Simulation summary

Formula  Case  Functional  Remark  Si-H distance at the transition state (a bond that the reaction forms) [Å]  Lower bound on the transition state's imaginary frequency [cm-1]
(100)-(2×1) Si0.5Ge0.5 with one Cl on each dimer atom  etch step H(g) → H (on its neighbour Si), with the surface's Si-Si parted (the first reaction of H• near the Si-Si back bond of (*GeCl)(*Si)2SiCl), near the site: one Si atom starts bonded to Si at 2.36, Si at 2.36, Si at 2.39, Ge at 2.41 Å, 1.22 nm² cell  r2SCAN+rVV10  one random arrangement of the alloy; the saddle may be that of another motion  4.27  178